| crystal | symmetry | system | functional | remark | result |
|---|---|---|---|---|---|
| 4H-SiC | P63mc | N on C's site next to interstitial O, 4H polytype, charge +1, Cs symmetry, local vibrational mode: the highest of 2, an asymmetric C-O-Si stretch | RPBE at r2SCAN's lattice | - | vibrational frequency in the harmonic approximation 1225 1/cm |
| amorphous SiO2 with a surface OH density of 4.1 nm⁻² | - | band of the Si-H stretch of SiH3 bonded to O (the lower in wavenumber of 2 such; one mode per cell) at the reacting site after the step O-H* + SiH3(NiPr2) → O-SiH3* + HNiPr2, 1.5 nm² surface cell | r2SCAN+rVV10 | such values missed their lab check in r2SCAN+rVV10; one small patch, and a learned potential made the glass; the product may have lower forms | vibrational frequency in the harmonic approximation 2169 1/cm; Morse-corrected vibrational frequency 2093 1/cm; harmonic wavenumber with deuterium substituted for hydrogen 1557 1/cm |
| otherwise H-covered Si(110) | - | band of the bend of SiH bonded to two Cl and Si (the lower in wavenumber of 2 such; one mode per cell) at the reacting site after the step SiH2Cl2(g) → SiHCl2* + H* (at two bonded surface atoms (bare Si and bare Si)), 1.3 nm² cell | DFT-PBEsol | the product may have lower forms | vibrational frequency in the harmonic approximation 706 1/cm |
| zinc-blende GaAs | F-43m | Si on As's site, charge -1, Td symmetry, local vibrational mode: the only one, 3-fold degenerate | RPBE at r2SCAN's lattice | - | harmonic mode frequency ω (64-site supercell, Brillouin zone sampled at one point) 399 1/cm |
| beta-trisilicon tetranitride | - | B_Si-C_Si associate, charge 0, C1 symmetry, local vibrational mode: the 2nd highest of 5 | DFT-r2SCAN | may lie within the host's longitudinal optical band | vibrational frequency in the harmonic approximation 1145 1/cm; ν̃_harm (¹⁴N → ¹⁵N at an N 1.42 Å from the defect C) 1140 1/cm |
| hydroxylated α-Al2O3(0001), with 15.3 bridging OH per nm² | - | band of the rock of SiH2 bonded to Cl and O (mixed with the twist of SiH2 bonded to Cl and O; one mode per cell) at the reacting site after the step O-H* + SiH2Cl2 → O-SiH2Cl* + HCl, 1.4 nm² cell | rev-vdW-DF2 | such values missed their lab check in r2SCAN+rVV10; the product may have lower forms | vibrational frequency in the harmonic approximation 651 1/cm |
| hexagonal gallium(III) nitride | - | B_Ga-V_Ga associate, charge -3, C1 symmetry, local vibrational mode: the highest of 6 found about its light atoms, mainly a stretch of N-B | HSE06 at r2SCAN's lattice | the defect has a further local mode, which wasn't calculated; further local modes may be missing | vibrational frequency in the harmonic approximation 953 1/cm |
| m-hafnium dioxide | - | C_O-Sn_Hf associate, charge +2, at a 3-fold site of O, C1 symmetry, local vibrational mode: the highest of 3 | DFT-r2SCAN | its lab check passed, but had no case like this | vibrational frequency in the harmonic approximation 1118 1/cm; harmonic LVM frequency (defect carbon as ¹³C instead of ¹²C) 1085 1/cm; harmonic wavenumber after ¹⁶O → ¹⁸O isotopic substitution of one oxygen atom 1.39 Å from the defect's carbon 1110 1/cm |
| gaseous ReF3⁺ | - | quartet, cation of: rhenium trifluoride | ωB97X-D3(BJ) | - | harmonic wave number ν̃ of vibration 1 of 6 in order of increasing energy 151 1/cm; harmonic wave number ν̃ of vibration 2 of 6 in order of increasing energy 184 1/cm; harmonic wave number ν̃ of vibration 3 of 6 in order of increasing energy 189 1/cm; harmonic wave number ν̃ of vibration 4 of 6 in order of increasing energy 807 1/cm; harmonic wave number ν̃ of vibration 5 of 6 in order of increasing energy 808 1/cm; harmonic wave number ν̃ of vibration 6 of 6 in order of increasing energy 808 1/cm |
| gaseous NbFCl2⁻ | - | quartet, anion of: dichlorofluoroniobium | ωB97X-D3(BJ) | - | harmonic wave number ν̃ of vibration 1 of 6 in order of increasing energy 67 1/cm; harmonic wave number ν̃ of vibration 2 of 6 in order of increasing energy 76 1/cm; harmonic wave number ν̃ of vibration 3 of 6 in order of increasing energy 119 1/cm; harmonic wave number ν̃ of vibration 4 of 6 in order of increasing energy 309 1/cm; harmonic wave number ν̃ of vibration 5 of 6 in order of increasing energy 351 1/cm; harmonic wave number ν̃ of vibration 6 of 6 in order of increasing energy 570 1/cm |
| beta-gallia | - | C_O, charge +4, at a 4-fold site of Ga and a 3-fold site of O, C1 symmetry, local vibrational mode: the highest of 3 found about its light atoms | RPBE at r2SCAN's lattice | its lab check passed, but had no case like this; further local modes may be missing | harmonic mode frequency ω (80-site supercell, Brillouin zone sampled at one point) 1466 1/cm |
| clean Si0.25Ge0.75(001)-2×1 | - | band of the Si-H stretch of SiH3 bonded to Si (the lower in wavenumber of 2 such; one mode per cell) at the reacting site after the step Si2H6(g) → Si2H5* + H* (at the two atoms of one dimer (bare Si and bare Si)), 2.5 nm² surface cell | r2SCAN+rVV10 | the product may have lower forms | vibrational frequency in the harmonic approximation 1981 1/cm; Morse-corrected vibrational frequency 1879 1/cm; harmonic wavenumber with deuterium substituted for hydrogen 1423 1/cm |
| gaseous NI2 | - | name: nitrogen diiodide | ωB97X-D3(BJ) | - | harmonic wave number ν̃ of vibration 1 of 3 in order of increasing energy 141 1/cm; harmonic wave number ν̃ of vibration 2 of 3 in order of increasing energy 510 1/cm; harmonic wave number ν̃ of vibration 3 of 3 in order of increasing energy 659 1/cm |
| bare Cu(111) surface | - | band of the rock of CH3 bonded to C (mixed with the C-C stretch of CH3 bonded to C; one mode per cell) at the reacting site after the step EtSH → SEt* + H* (EtSH dissociates at a bond to H), 0.9 nm² surface cell | rev-vdW-DF2 | such values missed their lab check in r2SCAN+rVV10; the product may have lower forms | vibrational frequency in the harmonic approximation 948 1/cm |